Calculated properties

Compound; Symmetry; System; Method; Lattice constant a [Å]; Lattice constant c [Å]; Density [g/cm³]; Mean distance to the nearest neighbour [Å]; Shortest distance from Ru to its first shell of neighbours [Å]; Longest distance from Ru to its first shell of neighbours [Å]
Mo2Ru3; R-3m; (10-10) plane strained biaxially by +2%; PBE; 2.722; 34.33; 10.99; 2.722; 2.722; 2.808